Computed values

gaseous IrMeF2⁻, doublet, anion of: difluoro(methyl)iridium; ωB97X-D3(BJ); zero-point energy 1.062 eV; lowest harmonic wavenumber 18 cm-1; highest harmonic wavenumber 3069 cm-1
gaseous S(OMe)2⁺, doublet, cation of: dimethoxosulfur; ωB97X-D3(BJ); zero-point energy 2.338 eV